{"compound": "3C-silicon carbide", "space_group": "No. 216", "method": "PBE", "energy relative to the P3m1 structure [meV/atom]": -0.32}
{"compound": "ZnHg3Te4", "space_group": "Cm", "method": "MACE-MPA-0 (machine-learned potential)", "bulk modulus [GPa]": 35}